compound	symmetry	system	theory	remark	emission width at 0 K (hole capture at charge -2) [eV]
monoclinic HfO<sub>2</sub>	P2<sub>1</sub>/c, No. 14	F<sub>i</sub>-H<sub>i</sub> pair, net spin 1 μB at charge -1 and 0 μB at charge -2, in a metastable form at charge -2	HISS	one charge is never the lowest (negative U); a lower electronic state was found; the pair isn't bound at some charges; one charge would lose its carrier to a band; the host also self-traps holes; such values missed their lab check	0.49